DFT results

Mg2Sc6O (space group Fm-3m), Ni-for-Mg substitution (Ni_Mg), 1 of 8 replaced
functional: PBEsol
density of electronic states g(E) within roughly 0.4 eV on either side of the Fermi level: 1.158 states/eV per atom

BaCaMnTe3 (space group Cmcm), As-for-Te substitution (As_Te) (6-fold site), 1 of 18 replaced
functional: PBEsol
remark: not the ground state
substitution energy: 0.93 eV

MgHg2Zn2Te5(100) (space group Imm2), film 4.4 angstroms in thickness
functional: PBEsol
E_vac − E_VBM: 5.08 eV

Hf4TiCrC4 (space group C2/m), neutral vacant C site (Va_C) (next to 1 Cr, 3 Hf and 2 Ti), 30-atom supercell, referenced to the pure elements
functional: PET-OMat-S (machine-learned potential)
defect formation enthalpy ΔHf: 1.75 eV